* Rh2NiGe (space group Fm-3m): DFT (r2SCAN) electronic density of states near the Fermi level (within about 0.4 eV) 0.881 states/eV per atom, spin polarisation in the vicinity of the Fermi level -65.75 %, largest on-site spin moment 0.833 μ_B
* Sc$_{2}$Pt$_{9}$Bi intermetallic (space group P4/mmm, no. 123), Pt-site Pd (site 3 of 4), 1 out of 18: DFT (r2SCAN) electronic density of states near the Fermi level (within about 0.4 eV) 0.489 states/eV per atom
* BaCaIr2N2 (space group P-4m2), neutral Ba vacancy, 24-atom cell: DFT (r2SCAN) (remark: doubtful) electronic density of states near the Fermi level (within about 0.4 eV) 0.436 states/eV per atom
* YZnGa2 (space group P4/mmm), neutral Zn-on-Ga antisite, 32-atom cell: DFT (PBEsol) electronic density of states near the Fermi level (within about 0.4 eV) 0.362 states/eV per atom
* Hf$_{2}$V$_{3}$Co intermetallic (space group R-3m, no. 166), neutral Co vacancy, 24-atom supercell: HSE03 (remark: doubtful: the average over energy may be far from the value at the Fermi level itself, and can even change the other way) electronic density of states near the Fermi level (within about 0.4 eV) 0.922 states/eV per atom
* hafnium aluminum germanide Hf$_{4}$AlGe$_{7}$ (space group C2, no. 5), neutral Hf-on-Al antisite defect, 48-atom supercell: DFT (r2SCAN) electronic density of states near the Fermi level (within about 0.4 eV) 0.262 states/eV per atom
* A15 triniobium aluminide, Nb-site As, 1 out of 24: DFT (r2SCAN) electronic density of states near the Fermi level (within about 0.4 eV) 0.963 states/eV per atom
* hafnium germanide Hf$_{3}$Ge$_{2}$ (space group P4/mbm, no. 127): DFT (r2SCAN) electronic density of states near the Fermi level (within about 0.4 eV) 0.606 states/eV per atom
* barium calcium iridium oxide Ba$_{3}$CaIr$_{2}$O$_{9}$ (space group P-3m1, no. 164), O-site N (next to 2 Ir), doped with 11.1% nitrogen: MS-PBEl electronic density of states near the Fermi level (within about 0.4 eV) 0.238 states/eV per atom, spin polarisation in the vicinity of the Fermi level -19.76 %, M$_{tot}$ per cell 0.964 μ_B, largest on-site spin moment 0.258 μ_B
* Sr$_{2}$Ir$_{4}$ZnSn$_{3}$ intermetallic (space group P-4m2, no. 115), neutral Sn vacancy (4-fold site), 30-atom supercell: mTASK electronic density of states near the Fermi level (within about 0.4 eV) 0.436 states/eV per atom
* BaAg$_{7}$Zn$_{5}$ intermetallic (space group Cm, no. 8), Ag-site In (next to 6 Ag, 2 Ba and 4 Zn), 1 out of 14: hybrid DFT (HSE06) electronic density of states near the Fermi level (within about 0.4 eV) 0.298 states/eV per atom
* LaPd$_{2}$GeSb (space group Cmme, no. 67), Ge-site Pb, 1 out of 6: vdW-DF-C09 electronic density of states near the Fermi level (within about 0.4 eV) 0.451 states/eV per atom
* Ru$_{5}$Rh$_{3}$Co$_{4}$ intermetallic (space group P3m1, no. 156), Rh-site Pt (site 3 of 3), doped with 16.7% platinum: DFT (PBEsol) electronic density of states near the Fermi level (within about 0.4 eV) 1.064 states/eV per atom, spin polarisation in the vicinity of the Fermi level -10.85 %, M$_{tot}$ per cell 11.99 μ_B, largest on-site spin moment 1.796 μ_B
* VSe5, sheet: r2SCAN+D3(BJ) (remark: doubtful) electronic density of states near the Fermi level (within about 0.4 eV) 0.206 states/eV per atom
* Sc$_{4}$AsTe$_{3}$ (space group Cmmm, no. 65): r2SCAN+D3(BJ)-ATM electronic density of states near the Fermi level (within about 0.4 eV) 0.556 states/eV per atom
* La8As3P3N (space group R-3m): r2SCAN+D3(BJ)-ATM electronic density of states near the Fermi level (within about 0.4 eV) 0.541 states/eV per atom
* Fe4Pt3Pd (space group P4/mmm), neutral Pd-on-Fe antisite, 32-atom cell: r2SCAN+rVV10 electronic density of states near the Fermi level (within about 0.4 eV) 0.615 states/eV per atom, spin polarisation in the vicinity of the Fermi level -55.07 %, M$_{tot}$ per cell 54.37 μ_B, largest on-site spin moment 3.364 μ_B
* NbW$_{3}$Se$_{5}$Te$_{3}$ (space group P3m1, no. 156), Se-site N (site 3 of 5), 1 out of 15: r2SCAN+rVV10 electronic density of states near the Fermi level (within about 0.4 eV) 0.319 states/eV per atom
* TiRu$_{4}$Al$_{3}$ intermetallic (space group I4/mmm, no. 139), neutral Al vacancy (site 2 of 2), 32-atom supercell: rev-vdW-DF2 electronic density of states near the Fermi level (within about 0.4 eV) 0.780 states/eV per atom
* Sc3Cu4Ge4 (space group Immm), Li substituting for Cu, 12.5% Li: HISS electronic density of states near the Fermi level (within about 0.4 eV) 0.173 states/eV per atom
* Ti$_{2}$MoC$_{2}$Si (space group P3m1, no. 156), Si-site Ge (6-fold site), 1 out of 8: hybrid DFT (HSE06) electronic density of states near the Fermi level (within about 0.4 eV) 0.300 states/eV per atom
* D019 Fe3Sn (space group P63/mmc): DFT (r2SCAN) electronic density of states near the Fermi level (within about 0.4 eV) 0.542 states/eV per atom, spin polarisation in the vicinity of the Fermi level -31.29 %, largest on-site spin moment 2.794 μ_B; vs experiment: ordered moment = 2.27 μB (D0_19, for Fe, 77 K)
* hafnium tantalum aluminum carbide HfTa$_{2}$AlC$_{2}$ (space group P6$_{3}$/mmc, no. 194): HSE12s electronic density of states near the Fermi level (within about 0.4 eV) 0.242 states/eV per atom
* HfZr$_{2}$Cu intermetallic (space group P4/mmm, no. 123), Hf-site vanadium, 1 out of 8: hybrid DFT (HSE06) electronic density of states near the Fermi level (within about 0.4 eV) 0.686 states/eV per atom
* YTiNbIr$_{2}$ intermetallic (space group I-4m2, no. 119): DFT (PBEsol) electronic density of states near the Fermi level (within about 0.4 eV) 0.673 states/eV per atom
* cobalt gallium selenide Co$_{4}$GaSe$_{8}$ (space group I-4m2, no. 119): DFT (r2SCAN) electronic density of states near the Fermi level (within about 0.4 eV) 0.538 states/eV per atom
* Ti$_{3}$VFe$_{4}$ intermetallic (space group P4/mmm, no. 123), Fe-site Mo (8-fold site), 1 out of 16: r2SCAN+rVV10 (remark: doubtful) electronic density of states near the Fermi level (within about 0.4 eV) 0.665 states/eV per atom, spin polarisation in the vicinity of the Fermi level -10.28 %, M$_{tot}$ per cell 8.923 μ_B, largest on-site spin moment 2.312 μ_B
* CaMgNi$_{2}$In$_{4}$ intermetallic (space group Amm2, no. 38), Ca-site Ba, 1 out of 4: r2SCAN+rVV10 electronic density of states near the Fermi level (within about 0.4 eV) 0.394 states/eV per atom
* V$_{3}$RhAu intermetallic (space group I4mm, no. 107): hybrid DFT (HSE06) electronic density of states near the Fermi level (within about 0.4 eV) 0.518 states/eV per atom
* W$_{2}$MoGe$_{3}$Si$_{3}$ (space group Cm, no. 8): DFT (r2SCAN) electronic density of states near the Fermi level (within about 0.4 eV) 0.147 states/eV per atom
* IrNiCu$_{2}$Al$_{4}$ intermetallic (space group Cmm2, no. 35), neutral Cu-on-Al antisite defect (site 2 of 3), 32-atom supercell: DFT (PBEsol) electronic density of states near the Fermi level (within about 0.4 eV) 0.235 states/eV per atom
* barium nickel phosphide Ba$_{2}$NiP (space group R3m, no. 160), neutral Ba vacancy (site 2 of 2), 28-atom supercell: hybrid DFT (HSE06) electronic density of states near the Fermi level (within about 0.4 eV) 0.466 states/eV per atom